First-principles data

Mg2ZnSeS2 (Cmc2_1, no. 36) was studied in r²SCAN, where its n(Zn 3d) per atom summed over filled states equals 10, its mean energy of the filled zinc 3d states measured from the valence band edge equals -5.62 eV, its n(Se 4p) per atom summed over filled states equals 5.3, its mean energy of the filled selenium 4p states measured from the valence band edge equals -1.43 eV, its n(S 3p) per atom summed over filled states equals 5.4 and its mean energy of the filled sulfur 3p states measured from the valence band edge equals -1.89 eV. Within HSE06, barium iron platinum oxide (Ba3Fe2PtO9) (P-3m1, no. 164) is found to have a largest magnitude of the magnetisation integrated over one Fe-centred atomic sphere of 3.87 μ_B, a largest magnitude of the magnetisation integrated over one Pt-centred atomic sphere of 0.66 μ_B and a largest magnitude of the magnetisation integrated over one O-centred atomic sphere of 0.23 μ_B. Ba2Pd3ZnSb4 (P-4m2) was studied in r2SCAN+rVV10, where its plasma frequency ω_p equals 3.62 eV, its rms band velocity at the Fermi level equals 5.84 ×10⁵ m/s, its product of electrical resistivity ρ and carrier mean free path λ equals 23.2 ×10⁻¹⁶ Ω m², its ħω_p,min equals 2.22 eV, its maximum plasma energy ħω_p equals 4.15 eV and its figure of merit ρλ along the optimal transport axis equals 18.0 ×10⁻¹⁶ Ω m². strontium lanthanum gold sulfide (SrLaAuS3) (Cmcm, no. 63) was studied in r²SCAN, where its energy above the convex hull equals 77 meV atom⁻¹, its cohesive energy E_c equals 4.83 eV/atom, its D_calc equals 5.82 g/cc and its formation energy with SOC equals -1.825 eV/atom. the Sc-Mg-Au-Sn compound Sc2MgAu4Sn (R-3m, no. 166) was studied in HSE06, where its calculated E_g equals 0.00 eV. Within r²SCAN, the Fe-Ir compound Fe7Ir (P4/mmm, no. 123) is found to have a density of states at the Fermi level of 0.63 per eV per atom. Within r²SCAN, In2AsSe (P4/mmm) is found to have a plasma frequency ω_p of 6.02 eV, an rms band velocity at the Fermi level of 12.4 ×10⁵ m/s, a product of electrical resistivity ρ and carrier mean free path λ of 16.9 ×10⁻¹⁶ Ω m², a ħω_p,min of 5.96 eV, a maximum plasma energy ħω_p of 6.13 eV and a figure of merit ρλ along the optimal transport axis of 16.5 ×10⁻¹⁶ Ω m². Within r2SCAN+rVV10, niobium bromide (NbBr3) (P-1, no. 2) is found to have an avg. Bader vol. (Nb) of 14.2 Å³ and an avg. Bader vol. (Br) of 31.6 Å³.